Computed values

Task: estimate the HSE06 result for NiMnF6 in Fm-3m.
Answer: cell volume per atom 14 Å³/atom

Q: What does r2SCAN+U give for Zn3MnO4 in #31?
A: The ΔE_f is -1.8 eV atom⁻¹.